{"compound": "cubic Br6 Cs2 Mn1", "space_group": "Fm-3m, #225", "method": "PET-OMat-S (machine-learned potential)", "K0 [GPa]": 7}
{"compound": "tetragonal Ba1 O2 Sr1", "space_group": "P4/mmm, #123", "method": "MACE-MPA-0+D3(BJ) (machine-learned potential)", "K0 [GPa]": 79}